First-principles data

tetragonal Sc<sub>4</sub>SnGe<sub>2</sub> in I-42d, #122, recoil-free γ-ray resonance absorption by tin-119; r2SCAN meta-GGA; Sn Mössbauer isomer shift with respect to CaSnO<sub>3</sub> or SnO<sub>2</sub>: 1.87 mm/s; nuclear quadrupole splitting of Sn: -0.49 mm/s; V<sub>zz</sub> at the Sn nucleus: 5.88 ×10²¹ V/m²; (V<sub>xx</sub> − V<sub>yy</sub>)/V<sub>zz</sub> at the Sn site: 0.00